{"compound": "an O vacancy near the interface of amorphous SiO2 on β-Ga2O3(-201)", "system": "4.2 Å into the amorphous SiO2 from interface 2, at a site bonded to 2 Si", "method": "HISS", "remark": "one site in one model; the same calculation in HSE06 missed its lab check", "(+2/+1) trap energy level above the β-Ga2O3 valence band (E_T − E_V) [eV]": 3.73, "(+1/0) trap energy level above the β-Ga2O3 valence band (E_T − E_V) [eV]": 4.27}
{"compound": "near-interface O vacancy in a-Al2O3/β-Ga2O3(-201)", "system": "3.4 Å into the amorphous Al2O3 from interface 1, at a site bonded to 3 Al", "method": "HISS", "remark": "one site in one model; a lower structure may be missing; the same calculation in HSE06 missed its lab check", "(+2/0) trap energy level above the β-Ga2O3 valence band (E_T − E_V) [eV]": 4.85}